Simulation summary

With LAK on r2SCAN geometries, we obtain for a Zn atom (bonded to 4 O at 1.90 to 2.01 Å) in amorphous InGaZnO4 (melt-quench model no. 8, without defects) (remark: such values missed their lab check; a learned potential made the glass) an electric quadrupole interaction constant C_Q(⁶⁷Zn) of -13.0 MHz.